DFT results

[DFT (r2SCAN)] CuYCaTe2Se (space group Cmcm): r2SCAN-calculated gap in the absence of spin-orbit effects = 0.81 eV
[DFT (r2SCAN)] InCrVC (space group P-3m1): (ρλ)_max (worst transport axis) = 234 ×10⁻¹⁶ Ω m²
[r2SCAN+SOC] TaTe2Cl2 (space group C2/m): energy separation of the spin-split valence bands = 0.00 meV, spin-splitting coefficient αVB = 0.00 eV Å, SOC-induced conduction-band spin splitting = 0.00 meV, conduction-band spin-splitting coefficient α = 0.00 eV Å
[DFT (r2SCAN)] Cr2CoB2 (space group Immm): nearest-neighbour B–B distance = 1.74 angstrom, NN Co–B separation = 2.00 angstrom, NN Cr–B separation = 2.19 angstrom
[DFT (r2SCAN)] AuLaAs (space group P63/mmc): reflectance (λ = 450 nm) = 46 %, reflectance (λ = 550 nm) = 39 %, reflectance (λ = 633 nm) = 47 %, reflectance (λ = 650 nm) = 50 %
[DFT (r2SCAN)] LuRbFr2F6 (space group Fm-3m): zz component of the Fr electric-field-gradient tensor in its principal axis system = 0.00 ×10²¹ V/m², zz component of the Rb electric-field-gradient tensor in its principal axis system = 0.00 ×10²¹ V/m², zz component of the Lu electric-field-gradient tensor in its principal axis system = 0.00 ×10²¹ V/m², zz component of the F electric-field-gradient tensor in its principal axis system = 0.54 ×10²¹ V/m², ηQ(F) = 0.00
[r2SCAN+rVV10] C8H9CoNO6 (space group P-1): mean N Bader volume = 11.9 Å³, mean H Bader volume = 3.3 Å³, mean Co Bader volume = 9.8 Å³, mean C Bader volume = 8.9 Å³, mean O Bader volume = 16.3 Å³
[DFT (r2SCAN)] SnCuLaS3 (space group Pnma): average volume per atom = 22 Å³/atom
[DFT (r2SCAN)] Pt6NiV (space group P4/mmm): plasma frequency = 4.04 eV, Fermi velocity vF (rms) = 3.01 ×10⁵ m/s, ρ0 × λ = 9.95 ×10⁻¹⁶ Ω m², smallest intraband plasma frequency = 3.36 eV, plasma frequency along the direction where it is highest = 4.35 eV, best-axis ρλ = 8.58 ×10⁻¹⁶ Ω m²
[hybrid DFT (HSE06)] C23H30O9 (space group P1): theoretical electronic band gap = 5.0 eV
[DFT (r2SCAN)] cubic double perovskite barium gadolinium niobate: average net Bader charge per Ba atom = 1.59 e, average net Bader charge per Gd atom = 2.11 e, average net Bader charge per Nb atom = 2.87 e, average net Bader charge per O atom = -1.36 e
[DFT (r2SCAN)] TiNbCrIr (space group F-43m): partial DOS of Ti 3d states at EF per eV and Ti atom = 0.19, partial DOS of Nb 4d states at EF per eV and Nb atom = 0.19, partial DOS of Cr 3d states at EF per eV and Cr atom = 0.35, partial DOS of Ir 5d states at EF per eV and Ir atom = 0.079
[r2SCAN+rVV10] C4H12Br4Se2Te (space group P21/c): theoretical direct band gap with SOC = 1.61 eV
[DFT (r2SCAN)] LaAg2Au2 (space group C2/m): nearest-neighbour Au–Au distance = 2.78 angstrom, NN Ag–Au separation = 2.83 angstrom, NN La–Au separation = 3.15 angstrom
[r2SCAN+rVV10] RhBa2P (space group Amm2): average volume per atom = 28 Å³/atom
[DFT (r2SCAN)] GaPd4Mn2Sb (space group R-3m): average net Bader charge per Mn atom = 0.91 e, average net Bader charge per Pd atom = -0.62 e, average net Bader charge per Ga atom = 0.49 e, average net Bader charge per Sb atom = 0.16 e
[r2SCAN+U] VCrNaF6 (space group P-31c): E_hull = 14 meV per atom, density ρ = 3.45 g cm⁻³
[DFT (r2SCAN)] SrCuZn(PO4)2 (space group P-1): E(VB) − E(VB−1) in the spin channel of the valence-band maximum = 0.26 eV
[r2SCAN+U] Sr3NiOs2O9 (space group P-3m1): average net Bader charge per Sr atom = 1.65 e, average net Bader charge per Ni atom = 1.42 e, average net Bader charge per Os atom = 2.32 e, average net Bader charge per O atom = -1.22 e
[DFT (r2SCAN)] WCoP8 (space group P-31c): average volume per atom = 14 Å³/atom
[DFT (r2SCAN)] Ga2CuPt4Mg (space group R-3m): Ga 4p orbital occupancy per atom = 2.5, occupied Ga 4p band center relative to the Fermi level = -4.72 eV
[hybrid DFT (HSE06)] In2Au6Ti (space group C2/m): theoretical electronic band gap = 0.0 eV
[DFT (r2SCAN)] Sc5Ge3C (space group P63/mcm): NN Sc–C separation = 2.29 angstrom, NN Sc–Ge separation = 2.83 angstrom
[hybrid DFT (HSE06)] Mn2P3O10 (space group P-1): theoretical electronic band gap = 2.5 eV